monoclinic Pr2O3 by HSE06 (remark: 4f levels left out) => computed least direct gap 5.15 eV